Relaxed structures from a DFT study of an ordered monolayer of the carboxylic acid C11H5F17O2 (R-COOH → RCOO* + H*, R = 1H,1H,2H,2H-perfluorodecyl, H* on a surface anion) on bare α-Al2O3(1-102)

They can include metastable forms, forms that only their symmetry keeps from distorting, and reference structures, such as a clean host or a free molecule. Many lattices were held, and may come from another functional. Learned potentials proposed many of the starting structures, and made any amorphous part.

A slab (48 Al, 33 C, 51 F, 15 H and 78 O atoms), relaxed in rev-vdW-DF2 with the first 40 atoms held:
225
Lattice="-3.5108 13.5266 0 -6.6137 -2.2544 0 0 0 42" pbc="T T F"
O -4.201 0.615 1
O -2.243 2.468 1
O -6.427 4.723 1
O -1.772 5.124 1
O -5.957 7.378 1
O -3.998 9.232 1
O -8.183 11.486 1
O -3.528 11.887 1
Al -5.548 -0.554 1.405
Al -2.478 0.701 1.405
Al -6.663 2.955 1.405
Al -3.119 3.955 1.405
Al -7.303 6.209 1.405
Al -4.233 7.464 1.405
Al -8.418 9.718 1.405
Al -4.874 10.718 1.405
O -0.571 0.906 1.92
O -6.425 1.151 1.92
O -4.756 3.16 1.92
O -3.996 5.66 1.92
O -2.327 7.669 1.92
O -8.181 7.914 1.92
O -6.511 9.924 1.92
O -5.752 12.423 1.92
Al -4.635 1.457 2.686
Al -1.3 2.569 2.686
Al -5.485 4.824 2.686
Al -2.206 5.966 2.686
Al -6.391 8.221 2.686
Al -3.056 9.333 2.686
Al -7.24 11.587 2.686
Al -3.962 12.73 2.686
O -4.839 -0.501 3.135
O -2.823 1.323 3.135
O -7.008 3.577 3.135
O -2.41 4.008 3.135
O -6.594 6.263 3.135
O -4.579 8.086 3.135
O -8.763 10.34 3.135
O -4.165 10.772 3.135
O -5.307 1.714 4.43
O -0.709 2.155 4.427
O -4.89 4.408 4.424
O -2.881 6.227 4.437
O -7.067 8.482 4.426
O -2.467 8.911 4.426
O -6.652 11.174 4.428
O -4.635 12.991 4.429
Al -5.512 -0.209 4.819
Al -2.196 0.922 4.815
Al -6.386 3.177 4.81
Al -3.079 4.303 4.818
Al -7.273 6.569 4.819
Al -3.961 7.702 4.823
Al -8.143 9.947 4.818
Al -4.84 11.074 4.822
O -2.947 2.599 5.541
O -1.271 4.602 5.55
O -7.132 4.852 5.534
O -5.456 6.858 5.535
O -4.712 9.363 5.528
O -3.027 11.369 5.543
O -8.894 11.619 5.543
O -3.697 0.093 5.555
Al -5.332 5.167 6.232
Al -2.031 6.289 6.238
Al -4.434 1.745 6.251
Al -1.148 2.897 6.257
Al -6.201 8.528 6.252
Al -2.909 9.662 6.263
Al -7.092 11.911 6.274
Al -3.768 13.027 6.27
O -5.948 0.538 6.635
O -1.338 0.98 6.604
O -5.504 3.223 6.577
O -3.521 5.04 6.638
O -7.704 7.296 6.614
O -3.109 7.736 6.628
O -7.286 9.99 6.605
O -5.275 11.811 6.632
O -8.003 3.617 7.923
O -5.627 8.13 7.941
O -3.583 9.932 7.943
O -4.283 -1.369 7.99
O -3.852 1.402 7.97
O -1.846 3.141 7.998
O -6.032 5.383 7.967
O -9.79 10.412 7.973
Al -6.192 3.466 8.229
Al -2.038 1.245 8.294
Al -7.979 10.236 8.315
Al -5.357 0.093 8.375
Al -2.929 4.589 8.363
Al -7.125 6.931 8.373
Al -3.826 8.08 8.379
Al -4.667 11.364 8.379
O -6.126 1.828 9.046
O -1.943 -0.427 9.053
O -8.59 6.025 9.143
O -3.664 6.314 9.084
O -7.884 8.559 9.09
O -6.892 -0.701 9.177
O -4.461 3.808 9.179
O -6.221 10.572 9.153
Al -1.856 6.517 9.618
Al -5.22 5.529 9.677
Al -4.367 2.009 9.823
Al -1.011 3.279 9.839
Al -6.013 8.805 9.844
Al -6.952 12.281 9.817
Al -3.691 13.294 9.823
Al -2.828 9.986 9.901
O -4.477 0.198 10.056
O -2.022 4.755 10.061
O -6.194 6.942 10.052
O -4.237 8.805 10.108
O -3.801 11.482 10.065
O -2.526 2.078 10.244
O -8.459 11.07 10.233
O -6.705 4.35 10.267
H -2.236 1.394 10.898
H -6.424 3.616 10.868
H -8.166 10.376 10.874
O -0.98 0.031 11.581
O -6.909 0.887 11.579
O -5.167 2.337 11.551
O -8.624 7.587 11.597
O -6.879 9.023 11.568
O -6.252 12.136 11.565
F -4.348 5.347 11.766
C -7.439 7.913 11.929
C -5.126 12.515 12.017
C -5.844 1.363 12.073
H -4.794 7.766 12.193
H -6.952 5.961 12.456
H -4.326 10.713 12.688
F -2.26 6.683 12.931
C -6.737 6.96 12.859
H -4.954 -0.248 13.04
C -5.23 7.191 13.032
C -4.503 5.873 13.092
H -9.08 10.082 13.078
C -4.553 11.695 13.14
C -5.348 0.74 13.348
H -3.402 1.734 13.403
F -2.573 4.566 13.533
C -3.049 5.837 13.673
F -5.207 4.898 13.756
H -7.253 7.007 13.83
C -3.308 12.297 13.788
H -5.352 11.523 13.877
H -6.213 0.545 14.001
H -5.029 7.758 13.95
C -4.27 1.557 14.06
H -3.501 13.324 14.135
H -4.656 2.542 14.362
F -2.711 10.144 14.617
F -7.146 9.468 14.822
F -3.295 -0.416 14.949
C -9.51 9.213 14.983
C -2.936 6.258 15.187
C -3.802 0.825 15.295
F -7.402 4.994 15.34
F -3.338 7.559 15.303
F -1.497 1.401 15.427
F -7.466 2.784 15.432
C -8.205 9.701 15.676
C -8.105 3.928 15.819
F -3.789 5.478 15.912
F -8.317 11.048 15.865
F -3.891 11.476 15.941
C -2.686 1.553 16.104
F -2.973 2.889 16.147
F -4.865 0.607 16.155
F -8.047 7.687 16.961
F -5.569 8.4 17.018
C -7.88 9.04 17.056
F -6.037 10.564 17.162
C -8.121 3.969 17.394
F -2.695 -0.308 17.605
C -2.522 1.044 17.577
F -6.15 5.311 17.61
C -6.417 9.324 17.568
F -0.222 0.473 17.745
F -5.918 3.104 17.702
F -2.042 5.051 17.831
F -2.306 7.257 17.797
F -0.749 2.625 17.857
F -8.76 9.529 17.975
C -6.714 4.155 18.066
C -1.134 1.367 18.223
F -3.497 1.633 18.331
F -4.007 9.907 18.934
C -6.304 9.265 19.129
F -4.458 7.816 19.534
C -6.756 4.241 19.635
F -7.03 8.199 19.574
F -6.835 10.419 19.632
F -5.449 -0.405 19.739
F -4.4 4.76 19.674
C -4.842 9.12 19.673
C -1.158 1.289 19.792
F -7.235 5.468 19.98
F -7.589 3.291 20.148
F -1.95 0.245 20.173
F -1.691 2.451 20.272
F -5.01 2.751 20.334
C -5.357 4.054 20.32
F -9.523 11.037 20.272
C -6.35 -1.175 20.418
F -8.942 7.293 21.222
C -4.715 9.533 21.18
F -4.76 10.893 21.267
F -5.435 4.493 21.595
C -6.266 -0.81 21.937
F -5.767 9.003 21.874
C -3.403 9.073 21.889
F -3.881 -1.051 21.982
F -3.322 7.728 21.965
F -6.244 0.547 22.065
F -0.756 0.954 22.578
C -5.002 -1.376 22.665
F -8.579 10.808 22.789
F -3.392 9.576 23.143
F -4.933 -0.832 23.9

A slab (48 Al, 33 C, 51 F, 15 H and 78 O atoms), relaxed in rev-vdW-DF2 with the first 40 atoms held:
225
Lattice="10.7983 0 0 4.8583 9.0178 0 0 0 42" pbc="T T F"
O 1.942 0.214 1
O 6.597 0.615 1
O 8.556 2.468 1
O 2.412 2.869 1
O 4.371 4.723 1
O 9.026 5.123 1
O 10.985 6.977 1
O 4.842 7.378 1
Al 8.32 0.701 1.405
Al 1.066 1.7 1.405
Al 4.136 2.955 1.405
Al 7.68 3.955 1.405
Al 10.749 5.21 1.405
Al 3.495 6.209 1.405
Al 6.565 7.464 1.405
Al 10.109 8.464 1.405
O 10.227 0.906 1.92
O 4.373 1.151 1.92
O 6.042 3.16 1.92
O 10.987 3.405 1.92
O 12.656 5.415 1.92
O 6.802 5.66 1.92
O 8.472 7.669 1.92
O 13.416 7.914 1.92
Al 2.884 0.315 2.686
Al 6.163 1.457 2.686
Al 9.498 2.569 2.686
Al 12.777 3.712 2.686
Al 5.314 4.824 2.686
Al 8.592 5.966 2.686
Al 11.927 7.078 2.686
Al 15.206 8.221 2.686
O 7.975 1.323 3.135
O 1.775 1.754 3.135
O 3.79 3.577 3.135
O 8.389 4.008 3.135
O 10.404 5.831 3.135
O 4.204 6.263 3.135
O 6.22 8.086 3.135
O 10.818 8.517 3.135
O 5.486 1.722 4.433
O 10.09 2.156 4.425
O 12.101 3.972 4.428
O 5.906 4.404 4.434
O 7.919 6.223 4.432
O 12.516 6.663 4.426
O 14.534 8.482 4.425
O 8.333 8.913 4.427
Al 8.597 0.927 4.815
Al 11.899 2.054 4.821
Al 4.404 3.183 4.822
Al 7.721 4.309 4.821
Al 11.026 5.436 4.816
Al 14.329 6.561 4.819
Al 6.845 7.688 4.815
Al 10.14 8.814 4.819
O 7.094 0.095 5.539
O 1.237 0.347 5.541
O 2.91 2.344 5.542
O 7.849 2.603 5.542
O 9.527 4.604 5.547
O 3.658 4.853 5.533
O 5.344 6.856 5.536
O 10.271 7.109 5.543
Al 6.344 1.769 6.24
Al 5.473 5.146 6.246
Al 4.606 8.52 6.245
Al 3.027 0.648 6.267
Al 9.656 2.905 6.256
Al 2.165 4.014 6.253
Al 8.782 6.264 6.267
Al 12.075 7.409 6.252
O 4.847 0.536 6.626
O 9.463 0.97 6.584
O 11.462 2.798 6.635
O 5.261 3.225 6.628
O 7.287 5.046 6.645
O 11.879 5.479 6.597
O 13.89 7.317 6.621
O 7.693 7.728 6.607
O 6.978 1.357 7.922
O 2.744 3.613 7.943
O 4.79 5.436 7.928
O 2.353 0.89 7.994
O 8.974 3.141 7.993
O 9.377 5.868 7.971
O 11.387 7.653 7.975
O 5.185 8.139 7.956
Al 5.422 0.059 8.347
Al 8.809 1.244 8.27
Al 11.209 5.739 8.304
Al 7 8.005 8.302
Al 1.294 2.385 8.393
Al 4.527 3.513 8.354
Al 7.909 4.615 8.392
Al 14.493 6.89 8.353
O 10.551 1.545 9.093
O 4.706 1.792 9.092
O 6.398 3.782 9.139
O 12.979 6.074 9.074
O 8.785 8.275 9.092
O 13.739 8.605 9.119
O 11.331 4.083 9.157
O 7.097 6.31 9.16
Al 6.488 1.986 9.612
Al 5.502 5.47 9.694
Al 3.189 0.995 9.837
Al 9.807 3.249 9.841
Al 8.873 6.521 9.845
Al 12.219 7.759 9.802
Al 15.493 8.812 9.83
Al 2.372 4.287 9.866
O 6.346 0.207 10.069
O 2.175 2.445 10.107
O 4.164 4.295 10.074
O 8.787 4.704 10.112
O 4.605 6.977 10.094
O 6.543 8.781 10.141
O 8.256 2.035 10.168
O 10.726 6.541 10.154
H 11.016 5.869 10.815
H 6.782 8.104 10.813
H 8.451 1.358 10.85
O 12.723 5.168 11.55
O 12.886 7.415 11.55
O 3.831 0.531 11.572
O 10.337 0.542 11.588
O 10.413 2.814 11.567
O 8.492 7.29 11.573
C 13.277 6.265 11.938
F 6.29 2.735 12.014
C 8.967 8.396 12.037
C 10.694 1.681 12.072
F 6.222 5.215 12.086
H 3.755 4.128 12.406
H 4.409 6.843 12.418
C 3.636 6.229 12.905
H 10.834 8.831 12.85
H 1.693 2.104 13.04
H 10.725 6.338 13.062
C 5.609 4.674 13.231
C 4.114 4.809 13.193
C 9.903 8.359 13.214
C 11.498 1.722 13.344
C 6.036 3.156 13.302
H 6.275 8.68 13.478
F 7.785 1.578 13.619
F 4.968 2.431 13.746
H 14.137 6.763 13.82
C 10.2 6.973 13.79
H 4.637 0.012 13.986
H 11.06 2.496 13.996
F 8.26 3.7 14.021
C 0.829 0.382 14.07
H 9.279 6.445 14.082
C 7.298 2.743 14.158
H 3.73 4.437 14.155
F 6.159 5.374 14.281
H 15.497 8.951 14.254
F 12.048 4.987 14.708
F 12.223 7.847 14.714
C 11.069 7.133 15.021
F 2.709 1.269 15.234
C 1.507 0.594 15.409
F 7.553 7.583 15.39
C 6.991 2.469 15.68
C 11.536 5.811 15.685
F 6.076 1.461 15.756
F 8.733 0.884 16
F 10.396 7.85 15.986
F 11.516 1.382 16.216
F 6.447 3.602 16.213
F 10.437 5.202 16.217
F 13.858 6.093 16.201
C 6.689 8.298 16.182
F 5.532 7.574 16.319
C 8.229 2.032 16.541
F 9.174 3.01 16.474
C 12.631 5.973 16.806
F 12.596 3.612 17.058
F 3.609 0.188 17.485
F 8.185 6.221 17.503
F 12.39 7.102 17.524
C 7.319 8.475 17.607
C 12.688 4.759 17.791
F 4.204 4.192 17.859
F 6.886 0.854 18.14
C 7.892 1.772 18.055
F 9.547 0.071 18.379
F 1.582 0.153 18.384
C 7.646 7.131 18.365
F 7.468 2.952 18.596
C 3.201 4.681 18.649
F 11.619 4.843 18.636
F 6.477 6.62 18.85
C 9.092 1.243 18.91
F 10.096 2.167 18.891
F 9.894 7.567 19.004
F 3.541 5.934 19.068
C 8.663 7.348 19.548
F 4.802 2.175 19.632
F 2.246 2.693 19.587
F 8.983 5.005 19.814
C 3.044 3.753 19.91
F 8.284 8.455 20.255
C 8.745 0.951 20.409
C 4.398 3.189 20.449
F 5.34 4.179 20.435
C 8.762 6.14 20.542
F 12.717 8.955 20.51
F 2.442 4.472 20.901
F 9.884 0.594 21.044
F 8.234 2.043 21.018
F 11.103 6.446 21.01
F 7.575 6.019 21.204
C 9.895 6.272 21.618
C 4.321 2.625 21.906
F 10.399 3.934 21.866
F 3.257 1.801 22.041
F 5.449 1.925 22.164
F 9.63 7.363 22.395
C 10.045 5.035 22.566
F 4.221 3.626 22.805
F 8.898 4.782 23.232
F 11.018 5.305 23.465

A slab (48 Al and 72 O atoms), relaxed in rev-vdW-DF2 with the first 40 atoms held:
120
Lattice="10.7983 0 0 4.8583 9.0178 0 0 0 42" pbc="T T F"
O 1.942 0.214 1
O 6.597 0.615 1
O 8.556 2.468 1
O 2.412 2.869 1
O 4.371 4.723 1
O 9.026 5.124 1
O 10.985 6.977 1
O 4.842 7.378 1
Al 8.32 0.701 1.405
Al 1.066 1.7 1.405
Al 4.136 2.955 1.405
Al 7.68 3.955 1.405
Al 10.75 5.21 1.405
Al 3.495 6.209 1.405
Al 6.565 7.464 1.405
Al 10.109 8.464 1.405
O 10.227 0.906 1.92
O 4.373 1.151 1.92
O 6.042 3.16 1.92
O 10.987 3.405 1.92
O 12.656 5.415 1.92
O 6.802 5.66 1.92
O 8.472 7.669 1.92
O 13.416 7.914 1.92
Al 2.884 0.315 2.686
Al 6.163 1.457 2.686
Al 9.498 2.569 2.686
Al 12.777 3.712 2.686
Al 5.313 4.824 2.686
Al 8.592 5.966 2.686
Al 11.927 7.078 2.686
Al 15.206 8.221 2.686
O 7.975 1.322 3.135
O 1.775 1.754 3.135
O 3.79 3.577 3.135
O 8.389 4.008 3.135
O 10.404 5.831 3.135
O 4.204 6.263 3.135
O 6.22 8.086 3.135
O 10.818 8.517 3.135
O 5.486 1.72 4.431
O 10.089 2.149 4.431
O 12.099 3.974 4.431
O 5.905 4.403 4.431
O 7.915 6.229 4.431
O 12.519 6.658 4.431
O 14.529 8.483 4.431
O 8.334 8.912 4.431
Al 8.592 0.927 4.82
Al 1.105 2.051 4.82
Al 4.407 3.181 4.82
Al 7.718 4.306 4.82
Al 11.021 5.435 4.82
Al 3.534 6.56 4.82
Al 6.836 7.69 4.821
Al 10.147 8.814 4.82
O 7.095 0.093 5.533
O 1.232 0.343 5.532
O 2.91 2.348 5.532
O 7.846 2.598 5.532
O 9.524 4.602 5.532
O 3.661 4.852 5.533
O 5.339 6.856 5.532
O 10.275 7.106 5.532
Al 3.037 0.64 6.244
Al 6.35 1.764 6.244
Al 9.651 2.895 6.245
Al 2.166 4.018 6.245
Al 5.466 5.149 6.245
Al 8.779 6.273 6.245
Al 12.08 7.404 6.244
Al 4.595 8.527 6.244
O 4.85 0.542 6.631
O 9.455 0.97 6.631
O 11.464 2.797 6.631
O 5.271 3.224 6.631
O 7.279 5.051 6.631
O 11.884 5.479 6.631
O 13.893 7.305 6.631
O 7.7 7.733 6.631
O 2.367 0.931 7.931
O 6.962 1.365 7.932
O 8.98 3.186 7.932
O 2.777 3.619 7.932
O 4.796 5.44 7.932
O 9.391 5.874 7.932
O 11.41 7.695 7.931
O 5.206 8.128 7.932
Al 5.443 0.121 8.372
Al 8.778 1.233 8.372
Al 12.057 2.375 8.372
Al 4.594 3.487 8.372
Al 7.872 4.63 8.372
Al 11.207 5.742 8.372
Al 14.486 6.884 8.372
Al 7.023 7.996 8.372
O 10.569 1.537 9.151
O 4.712 1.784 9.151
O 6.384 3.792 9.151
O 11.325 4.039 9.151
O 12.998 6.046 9.15
O 7.141 6.293 9.151
O 8.814 8.301 9.151
O 13.755 8.547 9.151
Al 3.08 0.988 9.69
Al 6.618 1.991 9.69
Al 9.694 3.243 9.69
Al 2.433 4.245 9.69
Al 5.509 5.497 9.69
Al 9.047 6.5 9.69
Al 12.123 7.751 9.69
Al 4.862 8.754 9.69
O 6.374 0.222 10.096
O 8.35 2.066 10.096
O 2.189 2.476 10.096
O 4.165 4.32 10.096
O 8.803 4.731 10.096
O 10.779 6.575 10.096
O 4.619 6.985 10.096
O 6.595 8.829 10.096

A slab (48 Al, 33 C, 51 F, 15 H and 78 O atoms), relaxed in rev-vdW-DF2 with the first 40 atoms held:
225
Lattice="9.0429 6.7633 0 -8.3691 4.5089 0 0 0 42" pbc="T T F"
O -2.243 2.468 1
O 2.412 2.869 1
O -6.427 4.723 1
O 4.371 4.723 1
O -1.772 5.123 1
O 0.186 6.977 1
O 4.842 7.378 1
O 0.657 9.632 1
Al 1.066 1.7 1.405
Al -3.119 3.955 1.405
Al -0.049 5.21 1.405
Al 3.495 6.209 1.405
Al -4.233 7.464 1.405
Al 6.565 7.464 1.405
Al -0.689 8.464 1.405
Al 2.38 9.718 1.405
O -0.571 0.906 1.92
O -4.756 3.16 1.92
O 0.188 3.405 1.92
O 1.858 5.415 1.92
O -3.996 5.66 1.92
O 6.802 5.66 1.92
O -2.327 7.669 1.92
O 2.618 7.914 1.92
Al -1.3 2.569 2.686
Al 1.979 3.712 2.686
Al -5.485 4.824 2.686
Al 5.314 4.824 2.686
Al -2.206 5.966 2.686
Al 1.129 7.078 2.686
Al 4.408 8.221 2.686
Al 0.223 10.475 2.686
O 1.775 1.754 3.135
O 3.791 3.577 3.135
O -2.41 4.008 3.135
O -0.394 5.831 3.135
O 4.204 6.263 3.135
O 6.22 8.086 3.135
O 0.02 8.517 3.135
O 2.035 10.34 3.135
O -0.703 2.15 4.429
O 1.31 3.973 4.428
O -4.901 4.407 4.427
O -2.886 6.231 4.429
O 7.921 6.228 4.429
O 1.723 6.661 4.427
O 3.732 8.481 4.427
O -2.468 8.912 4.429
Al 1.113 2.061 4.824
Al -3.091 4.3 4.815
Al 0.23 5.433 4.817
Al 3.533 6.559 4.822
Al -3.962 7.694 4.819
Al 6.838 7.685 4.819
Al -0.654 8.818 4.815
Al 2.655 9.946 4.816
O -2.957 2.593 5.523
O -1.278 4.601 5.519
O 5.342 6.846 5.539
O -0.521 7.111 5.529
O 1.158 9.119 5.547
O 2.917 2.349 5.552
O -7.137 4.86 5.556
O 3.664 4.852 5.551
Al -1.135 2.895 6.226
Al -2.019 6.268 6.222
Al 1.291 7.404 6.249
Al 4.591 8.52 6.241
Al 2.171 4.02 6.275
Al -5.347 5.155 6.271
Al 5.457 5.152 6.267
Al 0.416 10.785 6.265
O -1.346 0.969 6.616
O 0.679 2.802 6.634
O -5.536 3.222 6.603
O -3.534 5.055 6.62
O 1.079 5.477 6.608
O 3.101 7.3 6.627
O -3.088 7.736 6.627
O -1.09 9.552 6.61
O -1.839 3.183 7.893
O -1.418 5.86 7.901
O 0.627 7.686 7.945
O 5.168 8.124 7.927
O 2.778 3.62 7.975
O -6.017 5.399 8.005
O 4.807 5.391 8.01
O 1.011 10.354 8.001
Al -2.093 1.26 8.324
Al -6.191 3.457 8.318
Al 4.582 3.514 8.333
Al -2.959 4.601 8.339
Al 0.406 5.751 8.332
Al -0.493 9.099 8.298
Al 1.316 2.395 8.389
Al 3.74 6.898 8.385
O 7.161 6.286 9.034
O -0.204 1.575 9.096
O -4.453 3.796 9.095
O 0.504 4.047 9.137
O 2.225 6.011 9.064
O -3.639 6.346 9.144
O -1.968 8.311 9.197
O 2.925 8.574 9.18
Al -1.104 3.224 9.633
Al -1.769 6.461 9.64
Al 0.506 11.132 9.733
Al -5.191 5.505 9.821
Al 5.649 5.557 9.845
Al 1.446 7.582 9.809
Al 2.254 4.309 9.896
Al 4.812 8.801 9.909
O -2.43 2.033 10.044
O -0.059 6.547 10.048
O 2.2 2.473 10.118
O -2.03 4.693 10.064
O 4.606 6.977 10.086
O -6.728 4.277 10.158
O 4.162 4.313 10.221
O 0.44 9.161 10.157
H -0.255 8.946 10.815
H -6.515 3.633 10.864
H 4.312 3.677 10.95
O 8.319 6.901 11.502
O -4.578 2.819 11.638
O 1.957 4.975 11.637
O -4.606 5.085 11.551
O 6.484 5.569 11.59
O 1.998 7.255 11.564
C -4.259 3.983 12.077
C 7.299 6.426 12.096
C 2.046 6.134 12.167
F -3.012 6.975 12.577
H -2.376 4.066 12.983
C -3.426 4.072 13.333
H -1.142 2.115 13.389
C 7.082 6.865 13.52
H 2.225 8.337 13.526
H 6.036 7.2 13.608
C 2.278 6.179 13.661
H 0.065 0.877 13.77
H 3.344 5.918 13.795
H -3.574 3.16 13.929
C -2.876 6.537 13.888
C -0.975 1.188 13.958
F -1.526 6.265 14.036
F 5.392 4.418 14.085
H 1.7 5.375 14.14
H -4.772 5.6 14.109
C -3.713 5.313 14.192
H 7.17 5.974 14.162
C 1.982 7.556 14.262
H 0.918 7.653 14.527
C -3.234 7.784 14.79
F 3.788 3.248 15.048
F -0.621 3.764 15.139
F 4.165 7.812 15.151
F 2.575 10.158 15.222
H -3.525 5.076 15.25
C -1.119 1.464 15.438
C 2.818 7.807 15.488
F -2.44 1.709 15.765
F 1.029 2.432 15.798
F -1.145 8.194 15.816
C -0.307 2.696 15.948
C -2.436 7.881 16.138
F 8.312 7.115 16.157
C 2.533 9.168 16.182
F 2.637 6.808 16.421
F 5.39 5.657 16.495
F 1.266 9.121 16.685
F -4.417 3.391 16.751
F -2.456 6.662 16.761
C 5.395 4.453 17.143
F 0.48 5.211 17.143
C 3.531 9.567 17.328
C -0.604 3.115 17.434
F -1.861 3.651 17.478
F 4.12 4.12 17.486
F -6.736 4.805 17.671
C 0.384 4.175 18.03
F 3.931 8.45 17.994
F -0.569 2.002 18.217
F 1.608 3.591 18.172
F -0.818 9.164 18.198
C -6.107 3.811 18.363
C -2.15 9.114 18.475
F -4.402 5.466 18.594
F 6.37 6.98 18.643
F 2.026 9.917 19.14
F 1.332 6.668 19.235
F -2.396 8.017 19.247
C -5.029 4.474 19.296
F -1.208 5.467 19.264
C 5.85 5.897 19.291
F 4.491 6.019 19.341
C -0.062 4.745 19.428
F -4.103 3.539 19.655
C 1 5.675 20.113
F 1.55 1.209 20.276
F -0.315 3.69 20.256
F 2.114 4.94 20.397
F 3.679 2.752 20.582
C -5.651 5.086 20.601
C 6.394 5.897 20.76
F -0.667 10.01 20.762
F -1.799 1.377 20.944
F -0.492 7.21 21.182
C -4.72 6.117 21.318
F -3.456 5.601 21.396
C 0.519 6.337 21.45
F 5.104 7.839 21.358
F 2.2 8.054 21.4
F -5.927 4.068 21.467
F 5.66 5.022 21.504
C 6.336 7.291 21.47
C 1.633 7.133 22.21
F 0.057 5.372 22.298
F 2.592 6.306 22.679
F 1.914 2.41 22.765
C -5.166 6.505 22.766
F 6.617 7.119 22.781
F 3.984 3.009 23.202
F 1.065 7.771 23.258
F -5.037 5.464 23.614

A slab (36 Al, 22 C, 34 F, 10 H and 58 O atoms), relaxed in rev-vdW-DF2 with the first 30 atoms held:
160
Lattice="12.5537 -6.7633 0 2.4292 4.5089 0 0 0 42" pbc="T T F"
O 10.311 -4.295 1
O 6.126 -2.041 1
O 10.781 -1.64 1
O 1.942 0.214 1
O 6.597 0.615 1
O 2.412 2.869 1
Al 9.435 -2.809 1.405
Al 12.505 -1.554 1.405
Al 5.251 -0.554 1.405
Al 8.32 0.701 1.405
Al 1.066 1.7 1.405
Al 4.136 2.955 1.405
O 11.982 -5.858 1.92
O 7.798 -3.603 1.92
O 12.742 -3.358 1.92
O 3.613 -1.349 1.92
O 8.558 -1.104 1.92
O 4.373 1.151 1.92
Al 11.253 -4.194 2.686
Al 14.532 -3.052 2.686
Al 7.069 -1.94 2.686
Al 10.348 -0.797 2.686
Al 2.884 0.315 2.686
Al 6.163 1.457 2.686
O 10.144 -2.755 3.135
O 12.16 -0.932 3.135
O 5.96 -0.501 3.135
O 7.975 1.322 3.135
O 1.775 1.754 3.135
O 3.791 3.577 3.135
O 11.843 -4.607 4.425
O 13.857 -2.792 4.429
O 7.663 -2.364 4.434
O 9.674 -0.536 4.436
O 3.473 -0.101 4.422
O 5.487 1.718 4.423
Al 13.655 -4.713 4.819
Al 9.473 -2.458 4.822
Al 12.786 -1.327 4.815
Al 5.282 -0.202 4.82
Al 8.588 0.928 4.822
Al 4.412 3.18 4.815
O 9.606 -4.163 5.547
O 5.415 -1.913 5.53
O 7.095 0.088 5.531
O 1.229 0.344 5.536
O 2.909 2.347 5.545
O 11.287 -2.157 5.55
Al 6.348 1.76 6.243
Al 11.412 -3.858 6.256
Al 7.22 -1.615 6.252
Al 10.528 -0.485 6.251
Al 3.03 0.642 6.26
Al 2.177 4.003 6.258
O 11.229 -5.791 6.591
O 13.22 -3.973 6.632
O 7.019 -3.541 6.637
O 9.045 -1.724 6.639
O 2.832 -1.285 6.591
O 4.84 0.546 6.618
O 6.55 -1.328 7.93
O 11.166 -0.887 7.943
O 6.921 1.373 7.932
O 10.719 -3.632 8
O 2.333 0.887 7.978
O 2.766 3.626 7.966
Al 10.566 -5.531 8.272
Al 2.162 -1.018 8.298
Al 6.273 -3.251 8.364
Al 9.628 -2.177 8.375
Al 5.449 0.142 8.366
Al 1.273 2.346 8.377
O 13.052 -2.699 9.047
O 3.92 -0.689 9.079
O 8.874 -0.472 9.125
O 4.701 1.833 9.136
O 12.283 -5.225 9.168
O 8.148 -2.992 9.159
Al 10.686 -0.261 9.648
Al 7.26 -1.282 9.709
Al 11.56 -3.487 9.849
Al 14.807 -2.505 9.813
Al 3.188 0.979 9.833
Al 6.544 2.037 9.832
O 5.907 -2.464 10.06
O 10.547 -2.02 10.08
O 6.354 0.207 10.079
O 2.163 2.427 10.079
O 1.652 -0.216 10.194
O 10.026 -4.669 10.261
H 1.948 -0.897 10.844
H 10.298 -5.358 10.914
O 14.02 -2.172 11.531
O 3.636 -1.671 11.535
O 12.295 -3.643 11.586
O 3.867 0.566 11.591
F 7.942 -1.516 11.887
C 4.229 -0.605 11.947
C 13.343 -3.128 12.079
H 5.475 -2.795 12.255
F 7.664 -3.647 12.475
H 6.164 -0.051 12.483
C 7.398 -2.362 12.889
C 5.401 -0.725 12.898
C 5.905 -2.169 13.049
H 3.189 2.264 13.117
H 3.197 4.05 13.125
F 10.326 -1.693 13.164
C 13.784 -3.588 13.443
C 2.756 3.156 13.598
H 13.332 -4.565 13.661
F 9.882 -3.743 13.85
H 5.101 -0.3 13.865
H 5.615 -2.608 14.015
H 13.353 -2.86 14.154
C 9.746 -2.42 14.156
C 8.223 -2.075 14.184
F 8.059 -0.739 14.454
F 5.079 1.888 14.625
F 2.857 -0.417 14.767
F 11.72 -1.521 15.134
C 3.128 3.183 15.063
F 7.667 -2.804 15.206
C 4.657 3 15.314
C 10.543 -2.103 15.509
F 0.344 -0.111 15.625
F 11.565 -4.263 15.697
F 2.443 2.208 15.759
F 9.837 -1.203 16.253
C 10.901 -3.323 16.432
F 4.921 -0.936 16.365
F 6.978 1.386 16.425
C 5.109 2.834 16.804
F 9.734 -3.851 16.902
C 4.221 -1.924 17.001
F 13.014 -2.481 17.152
F 4.447 1.762 17.328
F 2.331 -0.551 17.495
C 11.83 -2.948 17.647
F 12.785 -5.127 17.9
F 6.974 -1.796 17.898
F 11.233 -1.96 18.373
F 8.617 0.705 18.428
C 4.667 -1.961 18.509
C 12.171 -4.138 18.609
C 6.133 -2.474 18.734
F 4.574 -0.699 19.019
F 11.019 -4.627 19.154
F 6.249 1.728 19.193
F 14.327 -3.35 19.347
F 8.923 -2.723 19.651
C 13.124 -3.769 19.796
C 6.642 -2.281 20.206
F 6.885 -0.956 20.42
F 13.305 -4.88 20.546
C 7.959 -3.053 20.539
F 10.2 0.119 20.515
F 12.584 -2.806 20.576
F 5.686 -2.704 21.083
F 8.368 -2.699 21.777
